Computed values

We ran a collision-limit estimate on CCSD(T)//PBE0-D3(BJ) on the gas-phase reaction SiF3(acac) → SiF2(acac) + F (acac: acetylacetonato) (remark: not checked against measurements) and found that its maximum possible log10 k∞ at 200 °C, k∞ in s⁻¹ is -36.4, its maximum possible log10 k∞ at 300 °C, k∞ in s⁻¹ is -27.1 and its maximum possible log10 k∞ at 400 °C, k∞ in s⁻¹ is -20.5.

We ran a collision-limit estimate on CCSD(T)//PBE0-D3(BJ) on the gas-phase reaction Bi(SiH3)Cl2 → BiCl2 + SiH3 (remark: not checked against measurements) and found that its maximum possible log10 k∞ at 200 °C, k∞ in s⁻¹ is -3.9, its maximum possible log10 k∞ at 300 °C, k∞ in s⁻¹ is -0.1 and its maximum possible log10 k∞ at 400 °C, k∞ in s⁻¹ is 2.5.

When the gas-phase reaction [Zr(OiPr)4]2 → 2 Zr(OiPr)4 is calculated with a collision-limit estimate on ωB97M-V//PBE0-D3(BJ) (remark: not checked against measurements), the maximum possible log10 k∞ at 200 °C, k∞ in s⁻¹ is 6.3, the maximum possible log10 k∞ at 300 °C, k∞ in s⁻¹ is 9.3 and the maximum possible log10 k∞ at 400 °C, k∞ in s⁻¹ is 11.5.

When the gas-phase reaction GaF3(PH3) → GaF3 + PH3 is calculated with a collision-limit estimate on PBE0-D3(BJ) (remark: not checked against measurements), the maximum possible log10 k∞ at 200 °C, k∞ in s⁻¹ is 7.2, the maximum possible log10 k∞ at 300 °C, k∞ in s⁻¹ is 8.8 and the maximum possible log10 k∞ at 400 °C, k∞ in s⁻¹ is 10.0.

We ran a collision-limit estimate on ωB97M-V//PBE0-D3(BJ) on the gas-phase reaction Al(nPr)Cl2 → AlCl2 + nPr (remark: not checked against measurements) and found that its maximum possible log10 k∞ at 200 °C, k∞ in s⁻¹ is -18.2, its maximum possible log10 k∞ at 300 °C, k∞ in s⁻¹ is -11.6 and its maximum possible log10 k∞ at 400 °C, k∞ in s⁻¹ is -7.0.

We ran a collision-limit estimate on ωB97M(2)//PBE0-D3(BJ) on the gas-phase reaction Rh(EtCp)(C2H4)2 → Rh(EtCp)(C2H4) + C2H4 (remark: not checked against measurements) and found that its maximum possible log10 k∞ at 200 °C, k∞ in s⁻¹ is -0.8, its maximum possible log10 k∞ at 300 °C, k∞ in s⁻¹ is 2.6 and its maximum possible log10 k∞ at 400 °C, k∞ in s⁻¹ is 4.9.

When the gas-phase reaction AsCl2(NCO) → AsCl2 + NCO is calculated with a collision-limit estimate on ωB97M-V//PBE0-D3(BJ) (remark: not checked against measurements), the maximum possible log10 k∞ at 200 °C, k∞ in s⁻¹ is -16.1, the maximum possible log10 k∞ at 300 °C, k∞ in s⁻¹ is -10.1 and the maximum possible log10 k∞ at 400 °C, k∞ in s⁻¹ is -5.8.

We ran a collision-limit estimate on PBE0-D3(BJ) on the gas-phase reaction Ti(NEt2)4 → Ti(NEt2)3 + NEt2 (remark: not checked against measurements) and found that its maximum possible log10 k∞ at 200 °C, k∞ in s⁻¹ is -13.0, its maximum possible log10 k∞ at 300 °C, k∞ in s⁻¹ is -7.1 and its maximum possible log10 k∞ at 400 °C, k∞ in s⁻¹ is -3.0.

When the gas-phase reaction Si(tBu)Cl3 → SiCl3 + tBu is calculated with a collision-limit estimate on r2SCAN-D4//PBE0-D3(BJ) (remark: not checked against measurements), the maximum possible log10 k∞ at 200 °C, k∞ in s⁻¹ is -14.0, the maximum possible log10 k∞ at 300 °C, k∞ in s⁻¹ is -8.0 and the maximum possible log10 k∞ at 400 °C, k∞ in s⁻¹ is -3.8.

When the gas-phase reaction Ga(vinyl)3 → Ga(vinyl)2 + vinyl is calculated with a collision-limit estimate on ωB97M(2)//PBE0-D3(BJ) (remark: not checked against measurements), the maximum possible log10 k∞ at 200 °C, k∞ in s⁻¹ is -20.6, the maximum possible log10 k∞ at 300 °C, k∞ in s⁻¹ is -13.6 and the maximum possible log10 k∞ at 400 °C, k∞ in s⁻¹ is -8.7.

We ran a collision-limit estimate on PBE0-D3(BJ) on the gas-phase reaction NbF4(NEtMe) → NbF4 + NEtMe (remark: not checked against measurements) and found that its maximum possible log10 k∞ at 200 °C, k∞ in s⁻¹ is -12.3, its maximum possible log10 k∞ at 300 °C, k∞ in s⁻¹ is -6.7 and its maximum possible log10 k∞ at 400 °C, k∞ in s⁻¹ is -2.8.

We ran a collision-limit estimate on ωB97M(2)//PBE0-D3(BJ) on the gas-phase reaction Cu(dmae) → Cu + dmae (dmae: 2-dimethylaminoethoxo) (remark: not checked against measurements) and found that its maximum possible log10 k∞ at 200 °C, k∞ in s⁻¹ is -18.4, its maximum possible log10 k∞ at 300 °C, k∞ in s⁻¹ is -12.2 and its maximum possible log10 k∞ at 400 °C, k∞ in s⁻¹ is -7.8.

We ran a collision-limit estimate on PBE0-D3(BJ) on the gas-phase reaction Bi(NMe2)2 → Bi(NMe2) + NMe2 (remark: not checked against measurements; a ground state's spin is unsure) and found that its maximum possible log10 k∞ at 200 °C, k∞ in s⁻¹ is 5.6, its maximum possible log10 k∞ at 300 °C, k∞ in s⁻¹ is 8.0 and its maximum possible log10 k∞ at 400 °C, k∞ in s⁻¹ is 9.7.

We ran a collision-limit estimate on CCSD(T)//PBE0-D3(BJ) on the gas-phase reaction Pt(mmp)2 → Pt(mmp) + mmp (mmp: 1-methoxy-2-methyl-2-propoxo) (remark: not checked against measurements) and found that its maximum possible log10 k∞ at 200 °C, k∞ in s⁻¹ is -25.2, its maximum possible log10 k∞ at 300 °C, k∞ in s⁻¹ is -16.8 and its maximum possible log10 k∞ at 400 °C, k∞ in s⁻¹ is -11.0.

We ran a collision-limit estimate on ωB97M-V//PBE0-D3(BJ) on the gas-phase reaction Ir(MeCp)(C2H4)2 → Ir(C2H4)2 + MeCp (remark: not checked against measurements) and found that its maximum possible log10 k∞ at 200 °C, k∞ in s⁻¹ is -17.7, its maximum possible log10 k∞ at 300 °C, k∞ in s⁻¹ is -11.0 and its maximum possible log10 k∞ at 400 °C, k∞ in s⁻¹ is -6.3.

When the gas-phase reaction In(acac) → In + acac (acac: acetylacetonato) is calculated with a collision-limit estimate on CCSD(T)//PBE0-D3(BJ) (remark: not checked against measurements; spin-orbit coupling is treated only roughly), the maximum possible log10 k∞ at 200 °C, k∞ in s⁻¹ is -23.9, the maximum possible log10 k∞ at 300 °C, k∞ in s⁻¹ is -16.8 and the maximum possible log10 k∞ at 400 °C, k∞ in s⁻¹ is -11.8.

When the gas-phase reaction HfCp2(OiPr)2 → HfCp2(OiPr) + OiPr is calculated with a collision-limit estimate on ωB97M-V//PBE0-D3(BJ) (remark: not checked against measurements), the maximum possible log10 k∞ at 200 °C, k∞ in s⁻¹ is -26.8, the maximum possible log10 k∞ at 300 °C, k∞ in s⁻¹ is -18.5 and the maximum possible log10 k∞ at 400 °C, k∞ in s⁻¹ is -12.7.

When the gas-phase reaction NiCl2(OH2) → NiCl2 + H2O is calculated with a collision-limit estimate on ωB97M(2)//PBE0-D3(BJ) (remark: not checked against measurements), the maximum possible log10 k∞ at 200 °C, k∞ in s⁻¹ is 7.6, the maximum possible log10 k∞ at 300 °C, k∞ in s⁻¹ is 9.0 and the maximum possible log10 k∞ at 400 °C, k∞ in s⁻¹ is 10.0.

When the gas-phase reaction Se(iPr)Cl → SeCl + iPr is calculated with a collision-limit estimate on PBE0-D3(BJ) (remark: not checked against measurements), the maximum possible log10 k∞ at 200 °C, k∞ in s⁻¹ is -7.8, the maximum possible log10 k∞ at 300 °C, k∞ in s⁻¹ is -3.1 and the maximum possible log10 k∞ at 400 °C, k∞ in s⁻¹ is 0.2.

When the gas-phase reaction BHBr2 → BBr2 + H is calculated with a collision-limit estimate on ωB97M-V//PBE0-D3(BJ) (remark: not checked against measurements), the maximum possible log10 k∞ at 200 °C, k∞ in s⁻¹ is -31.7, the maximum possible log10 k∞ at 300 °C, k∞ in s⁻¹ is -23.2 and the maximum possible log10 k∞ at 400 °C, k∞ in s⁻¹ is -17.3.

When the gas-phase reaction LaCl3(AsH3) → LaCl3 + AsH3 is calculated with a collision-limit estimate on r2SCAN-D4//PBE0-D3(BJ) (remark: not checked against measurements), the maximum possible log10 k∞ at 200 °C, k∞ in s⁻¹ is 11.4, the maximum possible log10 k∞ at 300 °C, k∞ in s⁻¹ is 12.4 and the maximum possible log10 k∞ at 400 °C, k∞ in s⁻¹ is 13.1.

We ran a collision-limit estimate on ωB97M(2)//PBE0-D3(BJ) on the gas-phase reaction GeH2(NH3) → GeH2 + NH3 (remark: not checked against measurements) and found that its maximum possible log10 k∞ at 200 °C, k∞ in s⁻¹ is 6.5, its maximum possible log10 k∞ at 300 °C, k∞ in s⁻¹ is 8.2 and its maximum possible log10 k∞ at 400 °C, k∞ in s⁻¹ is 9.4.

We ran a collision-limit estimate on ωB97M(2)//PBE0-D3(BJ) on the gas-phase reaction TaF5 → TaF4 + F (remark: not checked against measurements) and found that its maximum possible log10 k∞ at 200 °C, k∞ in s⁻¹ is -45.8, its maximum possible log10 k∞ at 300 °C, k∞ in s⁻¹ is -34.7 and its maximum possible log10 k∞ at 400 °C, k∞ in s⁻¹ is -26.9.

When the gas-phase reaction YCp2(OtBu) → YCp2 + OtBu is calculated with a collision-limit estimate on CCSD(T)//PBE0-D3(BJ) (remark: not checked against measurements; the program warned about an electronic state), the maximum possible log10 k∞ at 200 °C, k∞ in s⁻¹ is -36.0, the maximum possible log10 k∞ at 300 °C, k∞ in s⁻¹ is -26.3 and the maximum possible log10 k∞ at 400 °C, k∞ in s⁻¹ is -19.5.